{"compound": "In2SiGeO7", "space_group": "Cm", "method": "DFT (PBE)", "remark": "doubtful: it includes the strain energy of another functional's geometry", "enthalpy of mixing ΔH_mix from the C2/m end members In2Si2O7 and In2Ge2O7 [meV/atom]": 4.340}